Calculated properties

Crystal  Symmetry  Theory  Formation energy [eV atom⁻¹]
BeSe₂  Pa3̄  r2SCAN  -0.3
K₂Pb₂Ge₂O₇  P3̄  r2SCAN  -1.8
Ba₄Pd₅Rh₃Cd₄  Cm  r2SCAN  -0.4
W3Ta3Al2  Pmm2  HSE06  -0.1